Calculated properties

Crystal & Functional & Remark & Result \\
\hline
F–H bond cleavage in adsorbed HF, leaving F* and H*, on Mo$_5$Si$_3$(110) with Si termination & harmonic transition-state theory on RPBE//rev-vdW-DF2 & - & log10 of the rate constant of the forward reaction in s⁻¹ at 200 °C 7.0; log10 of the rate constant of the forward reaction in s⁻¹ at 300 °C 7.8; log10 of the rate constant of the forward reaction in s⁻¹ at 400 °C 8.3; log10 of the site-normalized backward rate constant in s⁻¹ at unit coverages, 300 °C -2.3; reactive sticking coefficient at 300 °C (log10) -5.6 \\
CH$_3$CCH$_2$* + O* → CH$_3$CCH* + OH* on W(110) & harmonic transition-state theory on optB88-vdW//rev-vdW-DF2 & the same calculation in rev-vdW-DF2 missed its lab check on barriers; a lower path, on which other bonds change too, may exist & common logarithm of the rate constant of the forward reaction in s⁻¹ per site, at 200 °C and unit coverages -0.1; common logarithm of the rate constant of the forward reaction in s⁻¹ per site, at 300 °C and unit coverages 2.3; common logarithm of the rate constant of the forward reaction in s⁻¹ per site, at 400 °C and unit coverages 3.9; log10 of the site-normalized backward rate constant in s⁻¹ at unit coverages, 300 °C 1.7 \\
elementary step cyclo[C(CH$_2$CH$_3$)CH$_2$CH$_2$CH$_2$CH$_2$CH]* → cyclo[C(CH$_2$CH$_3$)CH$_2$CH$_2$CH$_2$CHCH]* + H* on the Mo(111) surface & harmonic transition-state theory on r2SCAN+rVV10//rev-vdW-DF2 & the same calculation in rev-vdW-DF2 missed its lab check on barriers & log10 of the rate constant of the forward reaction in s⁻¹ at 200 °C 12.2; log10 of the rate constant of the forward reaction in s⁻¹ at 300 °C 12.3; log10 of the rate constant of the forward reaction in s⁻¹ at 400 °C 12.4; log10 of the site-normalized backward rate constant in s⁻¹ at unit coverages, 300 °C 6.4; reactive sticking coefficient at 300 °C (log10) 0.0 \\
CCHC(C)CHCCHC* dissociation into CCHC(C)CHC* and CHC* on Ru(10$\bar{1}$1) & harmonic transition-state theory on r2SCAN+rVV10//rev-vdW-DF2 & the same calculation in rev-vdW-DF2 missed its lab check on barriers & log10 of the rate constant of the forward reaction in s⁻¹ at 200 °C 4.1; log10 of the rate constant of the forward reaction in s⁻¹ at 300 °C 5.7; log10 of the rate constant of the forward reaction in s⁻¹ at 400 °C 6.9; log10 of the site-normalized backward rate constant in s⁻¹ at unit coverages, 300 °C 2.3 \\